Q: What does r2SCAN+U shifted to the HSE06 gap give for Li2YUF8 (space group I-4)?
A: The long-wavelength index of refraction is 1.55, the optical dielectric constant is 2.40, the optical constant n at 589 nm is 1.57, the long-wavelength birefringence is 0.022, the 589 nm birefringence is 0.024 and the Vd is 38.

Task: estimate the r2SCAN shifted to the HSE06 gap result for BiO₁₀TaW₂ (space group Amm2).
Answer: long-wavelength index of refraction 2.37, optical dielectric constant 5.62, optical constant n at 589 nm 2.52, long-wavelength birefringence 0.256, 589 nm birefringence 0.293 and direct absorption edge (α = 1 μm⁻¹) 2.80 eV

Q: What does r2SCAN+rVV10 shifted to the HSE06 gap give for Ni(ClO4)2 (space group R-3)?
A: The long-wavelength index of refraction is 1.65, the optical dielectric constant is 2.74, the optical constant n at 589 nm is 1.67, the long-wavelength birefringence is 0.013, the 589 nm birefringence is 0.014 and the Vd is 67.

Task: estimate the r2SCAN shifted to the HSE06 gap result for CsF₆KTe (space group P3).
Answer: long-wavelength index of refraction 1.53, optical dielectric constant 2.33, optical constant n at 589 nm 1.54, long-wavelength birefringence 0.069, 589 nm birefringence 0.075 and Vd 45

Task: estimate the r2SCAN shifted to the HSE06 gap result for EuCm(PO₄)₂ (space group I-4m2).
Answer: long-wavelength index of refraction 1.80, optical dielectric constant 3.24, optical constant n at 589 nm 1.86, long-wavelength birefringence 0.106, 589 nm birefringence 0.128 and Vd 9.5

Q: What does r2SCAN+rVV10 shifted to the HSE06 gap give for K2IrBr4F2 (space group C2/m)?
A: The long-wavelength index of refraction is 1.99, the optical dielectric constant is 3.96, the optical constant n at 589 nm is 2.91, the long-wavelength birefringence is 0.438, the 589 nm birefringence is 2.361 and the direct absorption edge (α = 1 μm⁻¹) is 1.98 eV.

Q: What does r2SCAN+U shifted to the HSE06 gap give for AcMoO₄ (space group I4₁/a)?
A: The long-wavelength index of refraction is 2.11, the optical dielectric constant is 4.47, the optical constant n at 589 nm is 2.19, the long-wavelength birefringence is 0.058, the 589 nm birefringence is 0.187 and the direct absorption edge (α = 1 μm⁻¹) is 1.99 eV.

Task: estimate the r2SCAN+rVV10 shifted to the HSE06 gap result for C₂₄H₁₆Cu₂FeI₄N₈ (space group P-1).
Answer: long-wavelength index of refraction 1.97, optical dielectric constant 3.88, optical constant n at 589 nm 2.05, long-wavelength birefringence 0.342, 589 nm birefringence 0.385 and Vd 15

Q: What does r2SCAN shifted to the HSE06 gap give for CsH₂O₂P (space group Pnma)?
A: The long-wavelength index of refraction is 1.54, the optical dielectric constant is 2.38, the optical constant n at 589 nm is 1.56, the long-wavelength birefringence is 0.040, the 589 nm birefringence is 0.041 and the Vd is 58.

Q: What does r2SCAN+rVV10 shifted to the HSE06 gap give for Se₅SnSr₂Zn (space group Cmc2₁)?
A: The long-wavelength index of refraction is 2.82, the optical dielectric constant is 7.94, the optical constant n at 589 nm is 3.04, the long-wavelength birefringence is 0.172, the 589 nm birefringence is 0.204 and the direct absorption edge (α = 1 μm⁻¹) is 0.70 eV.

Q: What does r2SCAN shifted to the HSE06 gap give for F₆K₂LaRb (space group R3)?
A: The long-wavelength index of refraction is 1.40, the optical dielectric constant is 1.97, the optical constant n at 589 nm is 1.41, the long-wavelength birefringence is 0.002, the 589 nm birefringence is 0.003 and the Vd is 86.

Task: estimate the r2SCAN shifted to the HSE06 gap result for BaCd₂Cs₂O₄ (space group C2/m).
Answer: long-wavelength index of refraction 1.90, optical dielectric constant 3.62, optical constant n at 589 nm 1.97, long-wavelength birefringence 0.142, 589 nm birefringence 0.166 and Vd 16

Task: estimate the r2SCAN+rVV10 shifted to the HSE06 gap result for DyPm₂Rb₃Te₆ (space group C2/m).
Answer: long-wavelength index of refraction 2.48, optical dielectric constant 6.15, optical constant n at 589 nm 2.79, long-wavelength birefringence 0.165, 589 nm birefringence 0.306 and direct absorption edge (α = 1 μm⁻¹) 2.74 eV

Q: What does r2SCAN shifted to the HSE06 gap give for cryolite-type AlH₆Na₃?
A: The long-wavelength index of refraction is 1.73, the optical dielectric constant is 3.00, the optical constant n at 589 nm is 1.78, the long-wavelength birefringence is 0.003, the 589 nm birefringence is 0.003 and the Vd is 24.

Q: What does r2SCAN shifted to the HSE06 gap give for BiPd2F11 (space group I4/mcm)?
A: The long-wavelength index of refraction is 1.95, the optical dielectric constant is 3.79, the optical constant n at 589 nm is 2.04, the long-wavelength birefringence is 0.048, the 589 nm birefringence is 0.060 and the Vd is 12.

Q: What does r2SCAN+rVV10 shifted to the HSE06 gap give for Cs2CuI2Cl4 (space group I4/mmm)?
A: The long-wavelength index of refraction is 2.06, the optical dielectric constant is 4.26, the optical constant n at 589 nm is 2.29, the long-wavelength birefringence is 0.380, the 589 nm birefringence is 0.480 and the direct absorption edge (α = 1 μm⁻¹) is 2.23 eV.